First-principles data

Crystal & Space group & Functional & Result \\
\hline
Ca3RhCu & Pmmn, no. 59 & r²SCAN & mean Bader basin volume (Ca) 16.6 Å³; mean Bader basin volume (Rh) 39.9 Å³; mean Bader basin volume (Cu) 36.4 Å³ \\
SrPdAlSi2 & I-4m2, no. 119 & r²SCAN & nearest neighbours (Si–Si) 2.44 Å; nearest neighbours (Al–Si) 2.54 Å; nearest neighbours (Pd–Si) 2.54 Å; nearest neighbours (Sr–Si) 3.21 Å \\